Computed values

| Formula | Space group | Case | Functional | Remark | Result |
|---|---|---|---|---|---|
| Ta5Cr3Al2C6 | P3m1 | +1.5% biaxial strain in the (0001) plane | GGA-PBE | doubtful | DOS near EF (about ±0.4 eV) 0.466 states/eV per atom; spin polarization P close to the Fermi level 36.39 %; highest spin magnetic moment among all atomic sites 1.844 Bohr magnetons; total energy per atom referenced to zero strain 5.981 meV/atom |
| copper indium tin oxide (CuInSnO4) | Pmc2_1 | at a pressure of 2.5 GPa | r²SCAN | - | DOS near EF (about ±0.4 eV) 0.179 states/eV per atom |